Calculated properties

Compound & Symmetry & System & Theory & Remark & Formation energy per atom [eV/atom] & experiment \\
\hline
Fe5Sn & P-3m1 & - & PET-OMat-S (machine-learned potential) & - & 0.0 & - \\
Cu2HgSiS4 & I-42m & - & AM05 & doubtful: it includes the strain energy of another functional's geometry & -0.4 & - \\
Ti2Co2Cu & P4/mbm & - & SOGGA & - & -0.2 & - \\
MoRh4 & I4/m & - & r2SCAN & - & -0.1 & - \\
Al4Zr3O12 & R-3 & - & MS1 & doubtful: it includes the strain energy of another functional's geometry & -3.3 & - \\
Mg3CdS3Se & Pmmm & - & PBEsol & - & -1.2 & - \\
Cr23C6 & Fm-3m & - & MS-B86bl & doubtful: it includes the strain energy of another functional's geometry & 0.1 & formation enthalpy = -87.2 kcal/mol (298 K) \\
KNaPtAs2 & Cmcm & - & r²SCAN+rVV10 & doubtful: it includes the strain energy of another functional's geometry & -0.6 & - \\
Y2C electride & - & - & r2SCAN & - & -0.5 & - \\
MoSeTe & Imm2 & - & r²SCAN+rVV10+SOC & doubtful: it includes the strain energy of another functional's geometry & -0.5 & - \\
CsLiTeBr4Cl2 & C2 & - & SevenNet-l3i5+D3(BJ) (machine-learned potential) & - & -1.2 & - \\
ZrTi2NiSi4 & Pm & - & HSE06 & - & -0.6 & - \\
LaY4P5 & Immm & - & r²SCAN+SOC & - & -1.9 & - \\
Zr2S3 & C2/m & - & r2SCAN & - & -1.9 & - \\
ScSbS3 & P2_1/m & - & r²SCAN+D3(BJ) & - & -1.3 & - \\
Y4CN & Imma & - & r2SCAN & - & -0.9 & - \\
V7Sn & I4/mmm & - & r2SCAN & - & -0.1 & - \\
GaSiO3 & P-31m & - & MACE-MPA-0 (machine-learned potential) & - & -2.2 & - \\
Ca2Ir2In & P4/mbm & - & OFR2 & doubtful: it includes the strain energy of another functional's geometry & -0.4 & - \\
Zn5In2Te6Se2 & Cm & - & PET-OMAD-S+D3(BJ) (machine-learned potential) & - & -0.3 & - \\
TiNiSi-type MnCoGe & - & - & PBEsol & - & -0.2 & - \\
In4S3Se3 & Pm & isolated sheet, 1 layer thick & HSE06+D3(BJ) & doubtful: it includes the strain energy of another functional's geometry & -0.6 & - \\
V2MoS6 & C2/m & isolated sheet, 1 layer thick & r²SCAN+D3(BJ) & - & -0.9 & - \\
Sc2Si3Ge3 & C2/m & - & PBEsol & - & -0.5 & - \\
Ho2Fe6BC3 & P-6m2 & - & r2SCAN & doubtful: it relaxed to a cell whose proportions differ from the given one's by over 8% & 0.0 & - \\
Tl3In5Te4 & P3m1 & - & mBEEF & doubtful: it includes the strain energy of another functional's geometry & -0.2 & - \\
Pt4NiCu5 & C2/m & - & optPBE-vdW & doubtful: it includes the strain energy of another functional's geometry & -0.1 & - \\
InAl4As2Sb3 & Cm & - & HSE06 & - & -0.4 & - \\
NaCuF3 & Pnma & - & r2SCAN & - & -2.3 & - \\
La3Y2 & R-3m & - & r²SCAN-L & doubtful: it includes the strain energy of another functional's geometry & 0.0 & - \\
Sc4HfTiO10 & Amm2 & - & TM & doubtful: it includes the strain energy of another functional's geometry & -3.5 & - \\
BaAu2SiSe4 & I222 & - & r2SCAN & - & -0.9 & - \\